Calculated properties

We ran HISS on Fe_Ga-H complex near the a-SiO2/a-InGaZnO4 interface (2.6 Å into the amorphous InGaZnO4 from interface 1) (remark: one site in one model; shallow levels aren't counted; includes a wider rearrangement of the stack) and found that its stable charge state at the a-InGaZnO4 VBM is 3 e and its charge state of lowest formation energy at the conduction band minimum of amorphous InGaZnO4 is 0.00 e.

We ran DFT (r2SCAN) on N_O-F complex near the a-Al2O3/a-InGaZnO4 interface (2.5 Å into the amorphous InGaZnO4 from interface 1) (remark: one site in one model; shallow levels aren't counted; includes a wider rearrangement of the stack; a more oxidized form may be more stable) and found that its stable charge state at the a-InGaZnO4 VBM is 4 e.